Relaxed structures from a DFT study of interstitial C near the interface of SiO2 on the polar faces of 4H-SiC (model 3)

They can include metastable forms and reference structures, such as a clean host or a free molecule. Learned potentials proposed many of the starting structures, and made any amorphous part.

A periodic cell (C92H8O62Si119, charge -1, net moment 1 μB), relaxed in r2SCAN:
281
Lattice="11.0972 0 0 -0.4268 11.089 0 -0.2774 0.1456 26.3739" pbc="T T T"
C 4.114 4.517 0.609
C 3.265 7.501 0.567
C 0.029 0.069 0.731
C 8.021 0.807 0.656
C 5.018 1.543 0.685
C 1.95 2.201 0.737
C 10.12 3.029 0.711
C 7.121 3.781 0.662
C 1.146 5.238 0.73
C 6.304 6.726 0.744
C 5.497 9.663 0.656
C 9.288 5.983 0.773
C 0.324 8.189 0.774
C 8.501 9.001 0.806
C 2.406 10.426 0.824
Si 3.706 2.769 1.229
Si 9.763 1.281 1.261
Si 6.727 2.044 1.299
Si 0.717 3.515 1.323
Si 8.838 4.259 1.305
Si 5.841 5.001 1.299
Si 2.855 5.759 1.26
Si 8.021 7.22 1.329
Si 5.003 7.958 1.284
Si 4.179 10.902 1.27
Si -0.114 6.472 1.355
Si 2.021 8.673 1.358
Si 10.221 9.462 1.394
Si 7.164 10.201 1.355
Si 1.616 0.561 1.606
C 9.723 1.292 3.182
C 6.72 2.038 3.184
C 3.715 2.776 3.153
C 0.74 3.514 3.213
C 8.847 4.252 3.198
C 5.853 4.997 3.183
C 2.876 5.747 3.167
C -0.105 6.475 3.236
C 8.01 7.232 3.213
C 5.002 7.956 3.18
C 2.033 8.68 3.243
C 7.157 10.178 3.224
C 4.162 10.903 3.182
C 10.171 9.441 3.267
C 1.608 0.558 3.393
Si 6.294 0.314 3.837
Si 8.433 2.525 3.826
Si 5.43 3.272 3.812
Si 2.451 4.017 3.82
Si 7.571 5.49 3.829
Si 4.577 6.231 3.824
Si 6.717 8.446 3.837
Si 3.736 9.183 3.85
Si 3.338 1.063 3.876
Si 0.305 1.808 3.895
Si 10.558 4.751 3.85
Si 1.603 6.959 3.864
Si 9.719 7.71 3.869
Si 0.762 9.901 3.933
Si 8.873 10.668 3.861
C 6.296 0.31 5.726
C 8.433 2.526 5.72
C 5.438 3.271 5.707
C 2.457 4.014 5.721
C 10.567 4.753 5.741
C 7.574 5.489 5.721
C 4.583 6.23 5.717
C 6.717 8.44 5.727
C 3.736 9.186 5.742
C 8.866 10.662 5.749
C 3.326 1.06 5.758
C 0.317 1.801 5.771
C 1.607 6.964 5.753
C 9.715 7.708 5.756
C 0.759 9.914 5.801
Si 6.72 2.038 6.345
Si 5.863 4.997 6.347
Si 1.609 0.566 6.397
Si 9.71 1.3 6.377
Si 3.739 2.789 6.365
Si 0.752 3.528 6.381
Si 8.859 4.257 6.354
Si 2.884 5.734 6.374
Si -0.101 6.478 6.386
Si 8.004 7.213 6.366
Si 5.011 7.949 6.367
Si 2.038 8.682 6.405
Si 10.142 9.428 6.402
Si 7.151 10.163 6.36
Si 4.168 10.907 6.376
C 9.716 1.296 8.247
C 6.72 2.036 8.222
C 3.734 2.788 8.242
C 8.868 4.261 8.229
C 5.863 4.998 8.227
C 8.012 7.215 8.244
C 7.153 10.155 8.237
C 1.606 0.566 8.283
C 0.758 3.527 8.265
C 2.884 5.736 8.261
C -0.093 6.486 8.271
C 5.008 7.944 8.251
C 2.034 8.686 8.289
C 10.148 9.433 8.283
C 4.161 10.902 8.251
Si 7.156 3.77 8.846
Si 10.989 0.07 8.923
Si 8.007 0.795 8.853
Si 5.003 1.547 8.867
Si 2.039 2.296 8.913
Si 10.14 3.021 8.882
Si 4.158 4.504 8.897
Si 1.179 5.252 8.914
Si 9.296 5.988 8.889
Si 6.306 6.721 8.876
Si 3.305 7.451 8.925
Si 0.327 8.207 8.945
Si 8.444 8.935 8.907
Si 5.444 9.668 8.88
Si 2.456 10.413 8.914
C 8.002 0.784 10.714
C 4.993 1.541 10.741
C 7.163 3.771 10.706
C 6.314 6.723 10.747
C -0.112 0.079 10.823
C 2.045 2.301 10.809
C 10.14 3.013 10.758
C 4.156 4.504 10.787
C 1.176 5.255 10.806
C 9.313 5.991 10.767
C 3.296 7.447 10.831
C 8.457 8.932 10.794
C 5.442 9.659 10.759
C 2.453 10.415 10.804
C 0.333 8.22 10.863
Si 6.722 2.033 11.278
Si 1.605 0.574 11.43
Si 9.664 1.304 11.419
Si 0.738 3.527 11.408
Si 8.869 4.264 11.367
Si 5.889 4.996 11.358
Si 8.025 7.19 11.43
Si 5.025 7.927 11.397
Si 7.159 10.154 11.374
Si 4.171 10.898 11.388
Si 3.764 2.788 11.462
Si 2.874 5.712 11.479
Si -0.096 6.485 11.47
Si 2.045 8.707 11.501
Si 10.142 9.453 11.507
C 6.715 2 13.072
C 8.901 4.264 13.194
C 5.872 4.991 13.176
C 7.139 10.135 13.243
C 1.608 0.602 13.308
C 9.613 1.304 13.324
C 0.721 3.526 13.278
C 8.037 7.174 13.287
C 5.028 7.896 13.269
C 4.186 10.886 13.27
C 3.797 2.781 13.411
C 2.863 5.69 13.431
C -0.072 6.493 13.385
C 2.075 8.732 13.447
C 10.154 9.477 13.468
Si 6.321 0.345 13.757
Si 0.228 1.807 13.814
Si 6.759 8.37 13.809
Si 3.365 1.038 13.9
Si 8.264 2.647 13.895
Si 5.662 3.286 13.921
Si 10.524 4.755 13.902
Si 4.638 6.146 13.867
Si 2.41 3.911 14.011
Si 1.633 6.996 14.036
Si 9.689 7.695 13.988
Si 3.856 9.168 13.979
Si 8.777 10.681 13.981
Si 7.547 5.295 14.058
Si 0.791 10.017 14.062
C 7.124 3.571 15.152
O 6.409 0.511 15.383
O 0.063 1.88 15.43
O 6.73 8.297 15.441
O 3.43 0.857 15.532
O 4.786 5.963 15.491
H 9.659 7.647 15.473
O 2.123 3.592 15.643
O 10.354 4.773 15.553
O 4.226 9.131 15.62
O 8.457 10.725 15.625
O 1.718 7.165 15.686
O 0.959 10.316 15.708
H 7.149 3.636 16.232
Si 7.098 11.116 16.439
Si 2.244 0.383 16.541
Si 1.158 2.493 16.463
Si 5.582 8.751 16.479
Si 10.642 4.758 17.13
Si 4.716 6.072 17.081
Si 1.848 6.768 17.242
O 6.319 9.954 17.289
O 7.86 1.209 17.483
O 0.198 3.311 17.515
O 5.29 7.532 17.508
O 0.654 5.799 17.605
O 3.196 5.968 17.566
O 5.461 4.847 17.814
O 2.473 10.836 17.873
O 9.406 5.313 18.046
O 1.752 7.927 18.375
Si 7.527 1.669 18.968
O 6.963 3.177 19.054
Si 5.654 4.107 19.228
C 0.547 1.523 19.436
Si 9.624 6.179 19.424
O 10.471 7.587 19.421
Si 2.506 10.557 19.456
O 6.461 0.684 19.71
O 4.397 3.175 19.682
Si 0.861 8.198 19.712
O 8.911 1.619 19.815
O 3.791 9.604 19.805
O 8.141 6.588 19.922
O 1.123 9.803 19.917
O 3.077 0.899 20.226
O 0.563 2.358 20.194
O 10.401 5.137 20.413
O 5.905 5.233 20.364
O 5.879 7.896 20.45
Si 6.751 6.561 20.736
Si 3.838 2.19 20.854
Si 4.728 8.928 20.95
O 1.314 7.56 21.147
Si 6.236 0.593 21.323
Si 8.997 1.684 21.421
O 5.052 1.602 21.748
O 5.473 10.154 21.726
O 2.9 3.032 21.854
O 9.34 3.177 21.895
Si 10.316 4.464 21.873
O 10.106 0.665 21.998
O 7.58 1.16 22.023
O 3.775 8.101 21.953
O 2.758 5.67 22.11
O 7.116 6.45 22.317
Si 2.44 7.253 22.269
O 0.645 4.122 22.529
Si 2.247 4.247 22.684
O 9.612 5.549 22.819
O 8.737 9.647 23.246
Si 8.216 6.03 23.414
Si 9.496 11.066 23.441
O 2.02 7.604 23.834
O -0.128 11.033 24.101
O 2.652 4.218 24.267
O 8.65 7.298 24.299
Si 8.049 8.761 24.414
O 9.028 0.838 24.465
O 7.662 4.976 24.476
O 6.443 8.646 24.506
O 7.169 2.462 24.645
O 5.226 4.084 24.614
O 4.083 6.41 24.745
O 3.957 9.12 24.656
O 5.946 11.132 24.652
Si 3.168 7.739 25.029
Si 3.897 4.833 25.124
Si 7.587 1.014 25.18
Si 6.722 3.889 25.187
Si 5.373 9.698 25.176
Si 0.817 0.405 25.553
O 1.358 1.979 25.689
O 8.536 9.456 25.78
O 1.741 10.561 25.771
H 4.745 1.673 25.961
H 9.878 3.198 25.986
H 0.818 5.378 26.005
H 6.048 6.865 26.023
H 9.048 6.145 26.058
H 0.045 8.345 26.05

A periodic cell (C92H8O62Si119, charge -2), relaxed in r2SCAN:
281
Lattice="11.0972 0 0 -0.4268 11.089 0 -0.2774 0.1456 26.3739" pbc="T T T"
C 8.037 0.803 0.642
C 4.115 4.51 0.597
C 3.274 7.496 0.565
C 0.04 0.061 0.73
C 5.025 1.535 0.677
C 1.957 2.194 0.73
C 10.127 3.022 0.703
C 7.122 3.774 0.651
C 1.153 5.232 0.724
C 6.311 6.72 0.738
C 5.511 9.659 0.652
C 9.293 5.976 0.763
C 0.332 8.183 0.77
C 8.511 8.992 0.794
C 2.417 10.421 0.828
Si 3.712 2.764 1.214
Si 9.773 1.273 1.253
Si 6.735 2.034 1.285
Si 0.724 3.508 1.315
Si 8.841 4.25 1.292
Si 5.841 4.995 1.286
Si 2.864 5.754 1.251
Si -0.108 6.464 1.344
Si 8.026 7.214 1.317
Si 5.011 7.952 1.276
Si 7.175 10.197 1.342
Si 4.192 10.893 1.265
Si 2.031 8.665 1.353
Si 10.228 9.456 1.385
Si 1.623 0.555 1.602
C 3.718 2.766 3.144
C 9.727 1.283 3.179
C 6.724 2.026 3.175
C 0.743 3.504 3.208
C 8.85 4.242 3.188
C 5.854 4.986 3.174
C 2.879 5.737 3.162
C -0.103 6.465 3.228
C 8.013 7.221 3.205
C 5.007 7.948 3.176
C 2.037 8.669 3.24
C 7.165 10.169 3.216
C 4.167 10.894 3.179
C 10.175 9.431 3.262
C 1.612 0.549 3.391
Si 6.299 0.303 3.825
Si 8.434 2.514 3.815
Si 5.434 3.258 3.801
Si 2.454 4.005 3.809
Si 10.56 4.74 3.837
Si 7.572 5.477 3.817
Si 4.58 6.221 3.81
Si 6.721 8.438 3.826
Si 3.74 9.174 3.841
Si 3.343 1.051 3.869
Si 0.307 1.798 3.886
Si 1.605 6.947 3.852
Si 9.722 7.7 3.859
Si 0.766 9.889 3.926
Si 8.876 10.658 3.852
C 6.298 0.292 5.721
C 8.433 2.51 5.714
C 5.438 3.253 5.701
C 2.458 3.996 5.713
C 10.567 4.737 5.733
C 7.574 5.474 5.713
C 4.583 6.214 5.709
C 1.607 6.948 5.745
C 9.716 7.693 5.749
C 6.719 8.426 5.721
C 3.737 9.17 5.737
C 8.866 10.646 5.744
C 3.326 1.042 5.754
C 0.316 1.785 5.767
C 0.757 9.899 5.797
Si 6.72 2.02 6.337
Si 8.858 4.241 6.342
Si 5.862 4.981 6.334
Si 1.608 0.551 6.391
Si 9.708 1.283 6.369
Si 3.737 2.77 6.356
Si 0.754 3.512 6.371
Si 2.883 5.717 6.36
Si -0.1 6.462 6.374
Si 8.004 7.198 6.353
Si 5.012 7.933 6.355
Si 2.037 8.667 6.394
Si 10.14 9.413 6.396
Si 7.153 10.148 6.356
Si 4.168 10.891 6.369
C 9.71 1.279 8.243
C 6.715 2.015 8.219
C 3.727 2.769 8.238
C 8.865 4.244 8.222
C 5.856 4.982 8.22
C 2.878 5.719 8.249
C 8.008 7.2 8.235
C 5.007 7.93 8.241
C 7.152 10.139 8.241
C 4.159 10.889 8.249
C 1.599 0.552 8.282
C 0.756 3.511 8.258
C -0.096 6.471 8.262
C 2.031 8.67 8.279
C 10.139 9.418 8.283
Si 7.149 3.75 8.826
Si 10.982 0.056 8.921
Si 8.004 0.781 8.857
Si 4.997 1.535 8.867
Si 2.033 2.28 8.914
Si 10.141 3.002 8.869
Si 4.146 4.484 8.883
Si 1.175 5.236 8.905
Si 9.293 5.976 8.871
Si 6.302 6.708 8.859
Si 3.303 7.433 8.909
Si 0.323 8.194 8.93
Si 8.437 8.914 8.909
Si 5.44 9.654 8.874
Si 2.453 10.399 8.903
C 7.998 0.77 10.729
C 4.983 1.535 10.749
C 10.139 2.993 10.744
C 7.151 3.752 10.686
C 6.309 6.709 10.735
C 10.972 0.062 10.825
C 2.034 2.286 10.817
C 4.136 4.484 10.774
C 1.168 5.238 10.801
C 9.308 5.981 10.753
C 3.294 7.427 10.809
C 0.327 8.209 10.844
C 8.445 8.904 10.815
C 5.437 9.646 10.754
C 2.447 10.403 10.791
Si 6.712 2.02 11.283
Si 8.868 4.244 11.307
Si 5.864 4.98 11.309
Si 1.594 0.555 11.433
Si 9.666 1.294 11.435
Si 0.729 3.51 11.422
Si 8.013 7.158 11.431
Si 5.015 7.913 11.383
Si 7.147 10.137 11.383
Si 4.163 10.888 11.382
Si 3.743 2.778 11.481
Si 2.865 5.696 11.475
Si -0.094 6.478 11.451
Si 2.046 8.689 11.47
Si 10.136 9.437 11.503
C 6.706 1.999 13.089
C 8.889 4.254 13.122
C 5.845 4.981 13.121
C 1.594 0.571 13.3
C 0.69 3.516 13.297
C 5.021 7.878 13.252
C 7.132 10.112 13.255
C 4.18 10.88 13.255
C 9.614 1.305 13.364
C 2.853 5.671 13.424
C -0.072 6.492 13.359
C 8.016 7.112 13.353
C 2.08 8.704 13.385
C 3.768 2.779 13.464
C 10.14 9.459 13.457
Si 6.307 0.332 13.76
Si 6.73 8.354 13.84
Si 3.336 1.009 13.916
Si 0.252 1.788 13.868
Si 8.273 2.656 13.866
Si 5.631 3.295 13.903
Si 10.497 4.77 13.878
Si 7.524 5.262 13.889
Si 4.617 6.136 13.856
Si 3.844 9.158 13.946
Si 1.643 6.99 14.021
Si 9.707 7.685 14
Si 0.806 9.963 14.037
Si 8.769 10.667 14.002
Si 2.352 3.919 14.088
C 7.153 3.727 15.11
O 6.412 0.547 15.376
O 3.369 0.777 15.515
O 0.185 1.812 15.478
O 10.133 4.927 15.484
O 4.832 5.937 15.469
H 9.695 7.666 15.481
O 6.689 8.264 15.465
O 4.214 9.127 15.574
O 8.429 10.697 15.635
O 1.972 3.693 15.705
O 1.759 7.184 15.653
O 1.044 10.09 15.661
H 7.158 3.724 16.195
Si 5.527 8.749 16.494
Si 7.075 11.119 16.453
Si 1.966 11.12 16.602
Si 0.97 2.642 16.656
Si 10.436 4.952 17.074
Si 4.687 6.043 17.069
Si 1.835 6.77 17.222
O 6.281 9.955 17.277
O 7.833 1.238 17.455
O -0.2 3.468 17.462
O 0.573 5.863 17.487
O 3.156 5.894 17.492
O 5.216 7.522 17.498
C 1.607 1.299 17.61
O 5.476 4.843 17.788
O 2.837 10.428 17.78
O 9.273 5.632 17.989
O 1.789 7.874 18.387
O 1.902 1.139 18.915
Si 7.587 1.712 18.962
O 7.062 3.242 19.04
Si 5.724 4.145 19.227
Si 9.598 6.369 19.426
O 10.515 7.711 19.437
Si 2.464 10.782 19.384
O 6.51 0.767 19.724
O 9.011 1.59 19.733
O 4.488 3.219 19.711
Si 0.932 8.295 19.708
O 1.117 9.884 19.85
O 3.676 9.583 19.871
O 8.154 6.808 19.994
O 10.341 5.227 20.333
O 5.974 5.331 20.298
O 3.522 0.769 20.525
O 5.854 8.005 20.503
Si 6.737 6.685 20.752
Si 4.004 2.236 20.934
Si 4.667 9.043 20.977
O 1.368 7.635 21.151
Si 6.302 0.689 21.348
Si 9.131 1.643 21.335
O 5.435 10.28 21.75
O 5.327 1.889 21.836
O 9.466 3.15 21.771
Si 10.336 4.504 21.773
O 2.983 3.076 21.869
O 10.233 0.654 21.976
O 7.742 1.101 21.983
O 2.826 5.731 22.095
O 3.829 8.164 22.064
O 7.086 6.479 22.334
Si 2.485 7.314 22.271
O 0.697 4.208 22.383
Si 2.292 4.305 22.631
O 9.576 5.497 22.781
O 8.754 9.653 23.23
Si 8.206 6.03 23.392
Si 9.532 11.066 23.41
O 2.028 7.601 23.852
O -0.11 10.999 24.11
O 2.631 4.271 24.241
O 8.685 7.294 24.268
O 9.067 0.837 24.448
Si 8.077 8.757 24.394
O 7.639 5.001 24.477
O 6.47 8.644 24.509
O 7.205 2.468 24.634
O 5.214 4.057 24.611
O 5.977 11.132 24.649
O 3.973 9.127 24.676
O 4.114 6.415 24.756
Si 3.186 7.739 25.025
Si 3.894 4.836 25.105
Si 7.622 1.015 25.157
Si 6.72 3.886 25.17
Si 5.397 9.698 25.168
Si 0.828 0.394 25.549
O 1.36 1.972 25.683
O 8.564 9.442 25.77
O 1.756 10.559 25.776
H 4.751 1.662 25.952
H 9.885 3.187 25.979
H 0.827 5.371 25.999
H 9.049 6.141 26.047
H 6.054 6.862 26.018
H 0.055 8.341 26.046

A periodic cell (C92H8O62Si119, charge -2), relaxed in r2SCAN:
281
Lattice="11.0972 0 0 -0.4268 11.089 0 -0.2774 0.1456 26.3739" pbc="T T T"
C 8.026 0.804 0.641
C 4.113 4.516 0.604
C 3.267 7.5 0.557
C 5.502 9.657 0.646
C 0.032 0.063 0.726
C 5.017 1.539 0.678
C 1.952 2.2 0.725
C 10.122 3.025 0.702
C 7.115 3.778 0.653
C 1.148 5.236 0.722
C 6.306 6.724 0.738
C 9.288 5.979 0.766
C 0.324 8.187 0.771
C 8.503 8.998 0.801
C 2.41 10.424 0.823
Si 3.703 2.768 1.217
Si 9.765 1.277 1.257
Si 6.728 2.034 1.296
Si 0.72 3.512 1.318
Si 8.839 4.252 1.301
Si 5.836 5.003 1.297
Si 2.857 5.757 1.259
Si 8.02 7.217 1.322
Si 5.004 7.953 1.282
Si 4.186 10.896 1.27
Si -0.112 6.467 1.351
Si 2.025 8.669 1.356
Si 10.222 9.46 1.392
Si 7.165 10.201 1.351
Si 1.617 0.562 1.602
C 3.717 2.77 3.142
C 9.724 1.286 3.179
C 6.722 2.03 3.177
C 0.741 3.507 3.209
C 8.848 4.246 3.19
C 5.853 4.989 3.178
C 2.877 5.742 3.165
C -0.104 6.468 3.23
C 8.012 7.224 3.206
C 5.006 7.951 3.179
C 2.036 8.672 3.238
C 7.161 10.172 3.22
C 4.164 10.896 3.177
C 10.173 9.436 3.263
C 1.611 0.554 3.388
Si 6.295 0.309 3.825
Si 8.433 2.519 3.816
Si 5.436 3.259 3.806
Si 2.454 4.009 3.809
Si 10.559 4.744 3.838
Si 7.573 5.479 3.822
Si 4.58 6.225 3.812
Si 6.72 8.441 3.831
Si 3.739 9.179 3.84
Si 3.348 1.055 3.87
Si 0.307 1.801 3.886
Si 1.604 6.953 3.854
Si 9.723 7.703 3.862
Si 0.769 9.893 3.926
Si 8.875 10.661 3.853
C 6.305 0.297 5.721
C 8.441 2.514 5.715
C 5.447 3.259 5.703
C 2.467 4.002 5.714
C 10.575 4.742 5.734
C 7.582 5.48 5.715
C 4.591 6.219 5.712
C 1.615 6.953 5.747
C 6.727 8.43 5.724
C 3.745 9.174 5.737
C 8.873 10.651 5.745
C 3.335 1.048 5.753
C 0.325 1.789 5.766
C 9.722 7.697 5.751
C 0.767 9.903 5.794
Si 6.726 2.027 6.337
Si 8.864 4.246 6.344
Si 5.871 4.985 6.337
Si 1.618 0.554 6.388
Si 9.716 1.288 6.369
Si 3.747 2.776 6.358
Si 0.761 3.517 6.369
Si 2.891 5.722 6.362
Si -0.094 6.467 6.376
Si 8.011 7.202 6.358
Si 5.018 7.938 6.359
Si 2.045 8.673 6.396
Si 10.149 9.417 6.394
Si 7.158 10.152 6.355
Si 4.175 10.896 6.37
C 9.715 1.283 8.244
C 6.72 2.023 8.219
C 3.734 2.775 8.242
C 8.868 4.25 8.224
C 5.863 4.988 8.224
C 8.012 7.205 8.242
C 5.01 7.935 8.249
C 7.154 10.143 8.24
C 1.607 0.554 8.278
C 0.76 3.516 8.256
C 2.884 5.725 8.254
C -0.092 6.476 8.266
C 2.037 8.675 8.285
C 10.148 9.421 8.281
C 4.163 10.893 8.252
Si 7.154 3.757 8.832
Si 10.99 0.059 8.916
Si 8.005 0.785 8.851
Si 5.004 1.537 8.866
Si 2.036 2.283 8.905
Si 10.144 3.008 8.866
Si 4.155 4.493 8.887
Si 1.18 5.241 8.902
Si 9.297 5.979 8.875
Si 6.305 6.712 8.868
Si 3.306 7.44 8.917
Si 0.329 8.197 8.933
Si 8.444 8.924 8.906
Si 5.443 9.659 8.877
Si 2.458 10.402 8.905
C 7.994 0.775 10.719
C 10.14 3 10.742
C 7.155 3.759 10.695
C 6.308 6.714 10.746
C 10.982 0.066 10.818
C 4.991 1.534 10.75
C 2.037 2.288 10.801
C 4.147 4.494 10.782
C 1.174 5.244 10.799
C 9.309 5.983 10.759
C 3.293 7.437 10.828
C 8.452 8.916 10.804
C 5.437 9.65 10.762
C 2.451 10.407 10.801
C 0.331 8.212 10.854
Si 6.719 2.027 11.29
Si 8.869 4.248 11.328
Si 5.876 4.984 11.336
Si 1.601 0.564 11.422
Si 9.663 1.292 11.409
Si 0.734 3.515 11.396
Si 8.016 7.173 11.425
Si 5.02 7.918 11.395
Si 7.153 10.144 11.375
Si 4.168 10.892 11.392
Si 3.751 2.78 11.46
Si 2.871 5.701 11.475
Si -0.096 6.476 11.453
Si 2.044 8.699 11.491
Si 10.14 9.443 11.498
C 6.715 2.002 13.095
C 8.899 4.253 13.149
C 5.864 4.981 13.149
C 7.136 10.118 13.247
C 1.605 0.588 13.304
C 9.611 1.291 13.314
C 0.71 3.515 13.27
C 8.026 7.133 13.32
C 5.022 7.887 13.273
C 4.182 10.881 13.283
C 3.782 2.779 13.412
C 2.857 5.677 13.438
C -0.073 6.486 13.369
C 2.073 8.723 13.441
C 10.15 9.459 13.464
Si 6.32 0.339 13.759
Si 0.226 1.793 13.802
Si 6.748 8.358 13.812
Si 3.356 1.035 13.903
Si 8.278 2.651 13.895
Si 5.649 3.291 13.939
Si 10.518 4.748 13.869
Si 4.634 6.134 13.86
Si 2.388 3.9 14.015
Si 7.546 5.272 13.964
Si 1.629 6.989 14.021
Si 9.699 7.681 13.992
Si 3.851 9.161 13.979
Si 8.778 10.666 13.968
Si 0.789 10.005 14.058
C 7.164 3.685 15.141
O 6.423 0.512 15.388
O 0.058 1.854 15.415
O 6.727 8.274 15.446
O 3.4 0.873 15.543
O 10.306 4.798 15.516
O 4.828 5.94 15.487
H 9.679 7.633 15.477
O 4.224 9.118 15.626
O 8.466 10.684 15.617
O 2.067 3.589 15.65
O 1.698 7.17 15.674
O 0.954 10.3 15.709
H 7.175 3.694 16.224
Si 7.113 11.091 16.429
Si 2.212 0.386 16.543
Si 1.11 2.487 16.485
Si 5.58 8.735 16.48
Si 10.585 4.765 17.09
Si 4.727 6.049 17.076
Si 1.836 6.751 17.218
O 6.324 9.938 17.287
O 7.906 1.187 17.456
O 0.032 3.275 17.476
O 3.195 5.959 17.525
O 5.293 7.512 17.509
O 0.659 5.748 17.563
O 5.448 4.826 17.847
O 2.458 10.86 17.884
O 9.382 5.382 18.009
O 1.758 7.899 18.367
C 2.204 3.573 18.688
Si 7.615 1.66 18.943
O 7.081 3.185 19.006
Si 5.751 4.074 19.239
Si 9.613 6.226 19.395
O 10.484 7.616 19.4
Si 2.496 10.599 19.468
O 1.888 4.145 19.608
O 6.523 0.705 19.69
Si 0.878 8.204 19.703
O 9.012 1.572 19.767
O 4.565 3.094 19.759
O 3.798 9.669 19.829
O 8.137 6.67 19.873
O 1.121 9.814 19.898
O 3.018 0.953 20.232
O 6.002 5.193 20.376
O 10.356 5.178 20.395
O 5.827 7.844 20.408
Si 6.773 6.57 20.721
Si 3.897 2.147 20.907
Si 4.743 8.93 20.935
O 1.333 7.563 21.135
Si 6.313 0.554 21.3
Si 9.081 1.649 21.373
O 5.602 10.098 21.675
O 5.069 1.459 21.777
O 9.422 3.147 21.822
Si 10.344 4.469 21.841
O 3.017 3.034 21.917
O 3.775 8.143 21.949
O 10.169 0.633 21.983
O 7.647 1.164 21.976
O 2.806 5.688 22.1
O 7.175 6.484 22.29
Si 2.459 7.265 22.268
O 0.705 4.117 22.414
Si 2.295 4.262 22.673
O 9.632 5.489 22.849
O 8.74 9.642 23.234
Si 8.236 6.024 23.415
Si 9.512 11.054 23.437
O 2.03 7.607 23.825
O -0.12 11.012 24.105
O 2.63 4.251 24.265
O 8.685 7.297 24.281
O 9.033 0.845 24.431
Si 8.06 8.754 24.41
O 7.623 4.986 24.452
O 6.455 8.629 24.497
O 7.172 2.462 24.629
O 5.207 4.064 24.6
O 3.973 9.115 24.638
O 5.967 11.118 24.629
O 4.09 6.409 24.733
Si 3.179 7.74 25.033
Si 3.894 4.835 25.131
Si 7.596 1.013 25.17
Si 6.707 3.883 25.183
Si 5.387 9.689 25.174
Si 0.822 0.396 25.558
O 1.351 1.974 25.674
O 8.539 9.457 25.77
O 1.749 10.557 25.765
H 4.742 1.666 25.953
H 9.88 3.191 25.978
H 0.818 5.378 25.998
H 6.051 6.862 26.018
H 0.045 8.346 26.047
H 9.05 6.139 26.052
